Simulation summary

1. bixbyite In₂O₃, V_In–Mo_In, charge +1, spin 1/2, on the In site with 6 O at a mean 2.18 Å and the In site with 6 O at a mean 2.19 Å, about C1 symmetry, nucleus: In with 6 O at 2.13 to 2.22 Å, 4.16 Å from the atom with the most spin: r2SCAN on HSE06 geometries (remark: this charge is never the stable one; the isotropic part lacks core polarization) isotropic ¹¹⁵In hyperfine coupling a -24.8 MHz, axial ¹¹⁵In hyperfine coupling b (A∥ = a + 2b) 0.94 MHz